DFT results

Task: estimate the HSE06 ΔSCF on r²SCAN+rVV10 geometries result for a C atom (in C6H6N; bonded to N and 2 C) of the adsorbed product of the step OH* + aniline → NHPh* + H2O on hydroxylated α-Al2O3(0001) slab carrying 15.3 bridging OH groups per square nanometer of surface (coverage 0.73 per nm²) (remark: the product may have lower forms).
Answer: core-level C 1s binding energy (from the vacuum level of the adsorbate-free surface, calibrated to one measured line) 289.71 eV

Task: estimate the transition-state theory on ωB97M-V//r²SCAN+rVV10 result for the reaction O-[C3H9Si]* + MoCp2H2 → O-MoH(C5H5)2* + [C3H9Si]H (MoCp2H2 = bis(cyclopentadienyl)dihydridomolybdenum) at a full inhibitor layer of (dimethylamino)trimethylsilane (bound by SiMe3(NMe2) + H* → SiC3H9* + C2H7N; 2.8 per nm²), less one molecule per cell, on OH-terminated amorphous SiO2 (4.1 OH nm⁻²) (1.45 nm² cell, gas at 10 Pa) (remark: not checked against measurements; from a constrained structure, not a true saddle; one patch of a glass that a learned potential made; the slab has a lower form; with estimated vibrations).
Answer: log10 of the net rate per site in s⁻¹, ignoring competing reactions (150 °C) -30.9, log10 of the net rate per site in s⁻¹, ignoring competing reactions (250 °C) -25.1 and log10 of the net rate per site in s⁻¹, ignoring competing reactions (350 °C) -21.1

Q: What does GGA-PBEsol give for Ti at the Σ3 (111)[1-10] symmetric tilt grain boundary in bcc Mo (1.45 solute atoms per nm²) (remark: the same calculation in r2SCAN missed its lab check; the solute's site lies off the boundary plane)?
A: The segregation energy from its most stable site in bulk Mo (negative if bound) (most stable site) is 0.18 eV.

Q: What does r²SCAN+rVV10 give for magnesium- and tin-codoped wurtzite AlN, with 4.17% and 4.17% of cation sites occupied, respectively (stress-free, one quasi-random Al44Mg2Sn2N48 cell, uniform polarization reversal through the layered hexagonal structure) (remark: not checked against measurements)?
A: The switching barrier is 227.2 meV per formula unit, the energy of the reversed state relative to the start, with the dopants left in place is 2.2 meV per formula unit and the spontaneous polarization (half the charge switched along c) is 132.7 μC/cm².

Task: estimate the optB88-vdW//rev-vdW-DF2 result for CH3CH(CH3)CH2C(CH3)CH3(a) → CH3CH(CH3)CHC(CH3)CH3(a) + H(a) on the Ru(0001) facet (remark: the same calculation in rev-vdW-DF2 missed its lab check).
Answer: activation barrier from the adsorbed reactant 0.38 eV

Q: What does r²SCAN give for an O atom (neighbours Ga at 1.86 Å (which has 4 O), In at 2.04 Å (5 O), In at 2.12 Å (4 O); 2.6 Å from the defect) at an O vacancy holding one H (charge 0; as H on metal; the missing O was bonded to 2 In and 1 Ga; nearest metals Ga at 1.7 Å, In at 2.7 Å, Zn at 3.3 Å, Ga at 3.3 Å and In at 3.4 Å) in reduced-density amorphous InGaZnO4 (ρ = 4.75 g cm⁻³) (remark: not checked against measurements; a learned potential made the glass)?
A: The isotropic ¹⁷O hyperfine coupling is -51.3 MHz, the principal ¹⁷O hyperfine value (smallest in size) is -41.2 MHz, the principal ¹⁷O hyperfine value (middle in size) is -41.5 MHz and the principal ¹⁷O hyperfine value (largest in size) is -71.4 MHz.

Q: What does r²SCAN give for As substituting for Si at the coincidence interface of C54 TiSi2(001) with Ta-terminated WC-type TaN(0001) (one solute atom per 1.38 nm², matched at 7:19 surface cells, rotated by 4.2°, TaN strained by -1.2% and -1.8%, with a the shortest axis and c the longest) (remark: this method missed its lab check; an idealized interface, with no sites tried inside the TaN; the host has moments that may be an artifact; the conductor would break within itself first)?
A: The Rice-Wang change in the work of separation per solute atom (negative if embrittling) (solute on the TaN fracture surface) is -1.58 eV and the change in the work of separation per area (solute on the TaN fracture surface) is -0.18 J/m².

Q: What does ωB97M-V//ωB97X-D3(BJ) give for the gas-phase dissociative electron attachment e⁻ + Fe(CO)4(PH3) → Fe(CO)4⁻ + PH3 (remark: not checked against measurements; the double hybrid and the other functionals disagree)?
A: The thermochemical threshold energy at 0 K is -0.79 eV.

Task: estimate the transition-state theory on r²SCAN+rVV10 result for the reaction CH3* + H* → CH2* + H2(g) (elimination from an adsorbed fragment; the group's H leaves with the other site's H, and its C atom bonds to that site) at an atom of a step's edge and a top atom bonded to it (Si-CH3 and C-H) on otherwise H-covered 4H-SiC(000-1) with bilayer steps (2.62 nm² cell) (remark: not checked against measurements).
Answer: log10 of the rate constant of crossing the barrier in s⁻¹ (1100 °C) -0.9, log10 of the rate constant of crossing the barrier in s⁻¹ (1350 °C) 1.6 and log10 of the rate constant of crossing the barrier in s⁻¹ (1600 °C) 3.4

Q: What does r²SCAN with HSE06 band edges give for a H interstitial in monoclinic Ga2O3 (remark: a lower state may be missing)?
A: The highest stable charge is 1 e and the lowest stable charge is 0.00 e.

Task: estimate the LAK on r²SCAN geometries result for an O atom (bonded to 1 In and 3 Zn; 3.29 Å from the defect) at interstitial H (charge +1; as a hydroxyl; nearest metals In at 2.5 Å, In at 2.7 Å, In at 2.8 Å, Zn at 2.8 Å and In at 2.9 Å) in amorphous mixed oxide of indium, gallium and zinc in the atomic proportions 2:1:2 (remark: such values missed their lab check; a learned potential made the glass; includes a lasting rearrangement of the glass).
Answer: quadrupole coupling C_Q of ¹⁷O -3.05 MHz

Q: What does r²SCAN+rVV10 give for SiMe3(NHSiMe3) adsorbed on bare monoclinic WO3(001) (coverage 0.92 per nm², intact) (remark: the gap nearly closes, so it's sensitive to the cell and method; at best metastable, as a reacted form is lower in r2SCAN+rVV10)?
A: The deformation energy of the surface is 0.10 eV, the deformation energy of the adsorbate is 0.15 eV, the interaction energy of the deformed adsorbate and surface is -1.27 eV and the nonlocal dispersion term of the adsorption energy is -0.58 eV.

Q: What does scalar-relativistic PBE0 give for the isolated neutral Cl–Pd diatomic system (lowest electronic state found, relative to the separate atoms) (remark: not checked against measurements)?
A: The interaction energy (2 Å apart) is -2.470 eV.

Q: What does rev-vdW-DF2 give for an adsorbed nickel cluster of 2 atoms on clean monoclinic HfO2(-111) (lowest form found, unreacted with the surface) (remark: the same calculation in r2SCAN+rVV10 missed its lab check; rests on an intact structure that is metastable against reacting with the surface)?
A: The binding energy per atom against isolated adatoms (positive if bound) is 0.86 eV and the energy to detach one atom as an isolated adatom is 1.72 eV.

Q: What does RPBE//rev-vdW-DF2 give for the reaction Ir(C2H4)2(Cp)* → Ir(C2H4)(Cp)* + C2H4* on Ir(111) (remark: only an estimate, as no saddle converged; the reactant is unbound in this method, so this means little)?
A: The activation barrier from the adsorbed reactant is 1.37 eV.

Q: What does PBEsol + Boltzmann transport with a constant relaxation time give for YHg (Pm-3m, No. 221) (r2SCAN structure) (remark: the same calculation in r2SCAN missed its lab check on Hall coefficients for a constant mean free path; the mean Hall coefficient's sign depends on the scattering that is assumed)?
A: The ordinary weak-field Hall coefficient at 295 K (negative if electron-like) is -1.16 ×10⁻¹⁰ m³/C.

Q: What does r²SCAN give for Si3Ge (P-4m2) containing 1.5×10²¹ Te atoms/cm³ in place of 12.5% of the Ge atoms (ordered alloy, periodic array of neutral dopants, at the undoped r2SCAN lattice, no spin-orbit coupling) (remark: not checked against measurements)?
A: The number of free electrons per dopant is 2.

Q: What does r²SCAN+rVV10 give for perovskite-type SrTiO3 ((001) film clamped to the lattice of LaNiO3, space group I4cm, pseudocubic axes a ≤ b) (remark: not checked against measurements; omits the quantum motion that keeps real SrTiO3 non-polar)?
A: The mean polar displacement of Ti along a is 0.000 Å, the mean polar displacement of Ti along b is 0.000 Å and the mean polar displacement of Ti along c is 0.120 Å.

Task: estimate the r²SCAN + T-matrix and Boltzmann transport result for a B interstitial in zinc-blende GeSi (F-43m, No. 216) (ordered model, charge +1, no free-carrier scattering, 1e20 defects/cm³) (remark: this method missed its lab check on dopants that give free carriers; the real, disordered material conducts heat much less well).
Answer: mean phonon-defect scattering rate from the force-constant change alone (0.5 THz) 0.0012 ns⁻¹, mean phonon-defect scattering rate from the force-constant change alone (1 THz) 0.027 ns⁻¹, mean phonon-defect scattering rate from the force-constant change alone (1.5 THz) 0.22 ns⁻¹, mean phonon-defect scattering rate from the force-constant change alone (2 THz) 1.4 ns⁻¹, mean phonon-defect scattering rate from the force-constant change alone (3 THz) 38 ns⁻¹ and mean phonon-defect scattering rate from the force-constant change alone (4 THz) 89 ns⁻¹

Task: estimate the PBEsol on r²SCAN+rVV10 geometries result for a shorted capacitor of polar (Pca21) ZrO2 (111) between Ru(0001) electrodes (6 cation planes thick, hcp Ru strained to fit the film, abrupt single-domain model, polarization counted from cubic fluorite) (remark: not checked against measurements).
Answer: out-of-plane electric field in the film (negative if it opposes the polarization) 1.3 MV/cm

Task: estimate the HSE result for Mo-site Pd in free-standing 2H-MoTe2 single layer (remark: the spin is unsure; may be a broken-symmetry spin state; such sites, shapes and spins missed their lab check).
Answer: net spin moment (charge +2) 0.0 μB and net spin moment (charge 0) 2 μB

Task: estimate the r²SCAN with HSE06 band edges result for P on Li's site in ferroelectric LiNbO3 (R3c) (remark: the host's gap is unsure).
Answer: transition level above valence band (+4/+2) 3.82 eV and transition level below conduction band (+4/+2) 1.21 eV

Q: What does ωB97M-V//ωB97X-D3(BJ) give for the gas-phase protolysis WH2Cp2 + HCl → WHCp2Cl + H2 (remark: this method missed its lab check on transition metals' reaction enthalpies)?
A: The reaction enthalpy at 298 K is -53.7 kJ/mol, the Gibbs energy of reaction at 100 °C and 1 bar is -45.2 kJ/mol, the Gibbs energy of reaction at 200 °C and 1 bar is -43.0 kJ/mol, the Gibbs energy of reaction at 300 °C and 1 bar is -41.1 kJ/mol and the Gibbs energy of reaction at 400 °C and 1 bar is -39.3 kJ/mol.

Q: What does LDA on r²SCAN+rVV10 geometries give for (Y_Hf, V_O) defect pair at the 180° domain wall parallel to (110) in the polar orthorhombic Pca2₁ phase of HfO2 (with the tetragonal pattern reversed and the polar layers in register, charge +1, defect at (0, 0, 0) and (0.25, -0.25, 0.25) of the non-polar parent's cell, 3-fold O site, one defect per 73 Å² of wall, wall moving with oxygen crossing the cation plane) (remark: not checked against measurements; depends on the cell's width; an upper bound; uncorrected for its images' field, which can attract the wall)?
A: The barrier for the wall to step through the defect (easier direction) is 0.226 eV, the barrier for the wall to step through the defect (harder direction) is 1.122 eV, the highest overall climb for the wall to pass the defect (easier direction) is 1.271 eV and the highest overall climb for the wall to pass the defect (harder direction) is 1.271 eV.